Computed values

Compound; Space group; System; Method; Remark; E_surf [J/m²]
MgHf2Ni2 (1 0 0); P4/mbm; d_slab = 3.6 Å; PBEsol; -; 2.05
AgCdAlTe3 (0 1 0); Cm; d_slab = 8.9 Å; PBEsol; -; 0.27
Rb2CoF4 (0 0 1); I4/mmm; d_slab = 20.5 Å; PBEsol; -; 0.13
Pd6Zn2B (1 1 1); Fm-3m; d_slab = 4.6 Å; r²SCAN; -; 1.43
LaRuSn3; I4mm; (100) surface, 4.7 Å film; LDA; doubtful: it includes the strain energy of another functional's geometry; 1.08
Ti3MoGa2 (1 0 0); Cmmm; d_slab = 8.5 Å; TM; doubtful: it includes the strain energy of another functional's geometry; 2.52
La8AgCu2 (1 1 0); C2/m; d_slab = 5.0 Å; PET-MAD-S 1.6 (machine-learned potential); doubtful; 0.72
YAuSi (11-20); P-6m2; d_slab = 4.3 Å; r²SCAN+SOC; -; 1.53
TaWCo4 (10-10); P63mc; d_slab = 8.1 Å; PET-OMat-S (machine-learned potential); -; 2.68
ZrCo4Ge6 (0 0 1); I-42m; d_slab = 8.5 Å; LDA; doubtful: it includes the strain energy of another functional's geometry; 1.62
SrAg2Zn2 (1 0 0); P4/nmm; d_slab = 6.7 Å; BEEF-vdW; doubtful: it includes the strain energy of another functional's geometry; 0.66
Fe5Pt2PdNi2 (1 1 0); P4/mmm; d_slab = 5.6 Å; PBEsol; -; 2.44
Ta5W4Pt (1 1 0); P4/mmm; d_slab = 6.9 Å; HSE06; doubtful: it includes the strain energy of another functional's geometry; 3.06
Ni2AgIn; P-3m1; (10-10) surface, 10.2 Å film; HSE06; doubtful: it includes the strain energy of another functional's geometry; 1.17
Nb7Ir6 (10-11); R-3m; d_slab = 8.9 Å; PBEsol; -; 2.93
AgAl5 (10-10); P-3m1; d_slab = 9.9 Å; r²SCAN; -; 0.98